Simulation summary

Task: estimate the LDA result for substitutional Ta on the Hf site (Ta(Hf)) in HfSnSe₂Te₂ [#164] (substitution level 1/4).
Answer: density of states within about 0.4 eV of the Fermi level 0.266 states/eV per atom

Q: What does r2SCAN give for Ba3Zn2Sn4 [C2/m]?
A: The density of states within about 0.4 eV of the Fermi level is 0.282 states/eV per atom.

Task: estimate the HSE06 result for Zr substituting for Cd in zinc-blende CdSe [F-43m] (1 in 16) (remark: doubtful: the moment doesn't fit the electron count, so bands are partly filled on this k-mesh).
Answer: theoretical widest gap near the Fermi level 1.643 eV, theoretical gap between filled and empty levels 0.000 eV, net spin moment of the cell 1.75 μB and largest spin moment on one atom 1.066 μB
When undoped CdSe (sphalerite, F-43m) is measured, the band gap is 1.7 eV (300 K, direct).

Q: What does HSE06 give for Cs2UI6 [Fm-3m] (remark: doubtful: it includes the strain energy of another functional's geometry)?
A: The formation energy is -1.47 eV/atom.

Task: estimate the PBEsol result for Pd₅Ag₃(110) [#69] (d_slab = 9.1 Å).
Answer: density of states within about 0.2 eV of the Fermi level 0.899 states/eV per atom

Task: estimate the SCAN result for CaAl2Se4 [I422].
Answer: theoretical band gap 3.32 eV

Q: What does r2SCAN give for a neutral Li-on-Rh antisite in LiRhGa2 [Fm-3m] (64-atom cell)?
A: The mean outward shift of the defect site's first shell of neighbours is 0.024 Å and the largest shift of a host atom is 0.037 Å.

Q: What does r2SCAN give for Pb substituting for Au in KAuTe [P63/mmc] (5.56% Pb)?
A: The lattice constant a is 4.739 Å, the lattice constant c is 9.805 Å, the mean distance from the doped site to its 3 nearest neighbours is 3.033 Å and the change in volume per atom is 1.252 %.

Q: What does PET-OMat-S (machine-learned potential) give for InGa5PAs5 [Cm]?
A: The shear modulus (Hill average) is 35.78 GPa, the Young's modulus (Hill average) is 89.13 GPa, the highest zone-centre vibration of the computed cell is 324.9 cm⁻¹, the Poisson's ratio (Hill average) is 0.245, the Vickers hardness (empirical estimate) is 5.403 GPa and the longitudinal speed of sound in a polycrystal is 4.624 km/s.

Task: estimate the HSE03 result for TiV₅(100) [#65] (d_slab = 4.3 Å).
Answer: theoretical band gap 0.00 eV

Q: What does HSE06 give for Tl₂VClF₅ [#107]?
A: The net magnetic moment is 0.11 μB/atom.

Task: estimate the HSE06 result for CuBSTe [#24].
Answer: theoretical band gap 1.66 eV